First-principles data

MgSe(100) [Fm$\bar{3}$m]/Ca$_{3}$SnO(110) [Pm$\bar{3}$m] interface | r2SCAN+rVV10 | work of interfacial separation: 0.699 J/m^2 | smallest cross-interface atomic separation: 2.76 Å | dipole-induced potential shift at the interface: 0.328 eV